Simulation summary

an O vacancy with added Cl near the interface of amorphous HfO2 on amorphous In2O3, 5.4 Å into the amorphous HfO2 from interface 1 by r2SCAN (remark: one site in one model; shallow levels aren't counted) -> stable charge across the gap of amorphous In2O3 1 e